Simulation summary

## [Pt(HSO$_4$)(H$_2$O)$_3$]⁺(aq), square planar, singlet, ligand bound by 1 sulfuryl O, protonated at sulfuryl O; ligand, in any protonation state: sulfate
ωB97M-V/SMD//B3LYP-D4 with no outer waters results
IAO partial charge of Pt: 0.96 e
intrinsic atomic orbital charge on the hydrogen sulfate ligand: -0.66 e
average IAO charge per water ligand: 0.23 e
net atomic charge of the most positive H from IAO population analysis: 0.459 e

## [Pt(C$_2$H$_4$NO$_2$)(OH)(H$_2$O)] species in an aqueous medium, square planar, singlet, ligand bound by 1 amine N and 1 carboxyl O; ligand, in any protonation state: glycinate
ωB97M-V/SMD//B3LYP-D4 with no outer waters results
IAO partial charge of Pt: 0.82 e
Knizia IAO charge on the glycinate ligand: -0.40 e
IAO charge on the hydroxide ligand: -0.61 e
aqua ligand charge (IAO): 0.19 e
net atomic charge of the most positive H from IAO population analysis: 0.447 e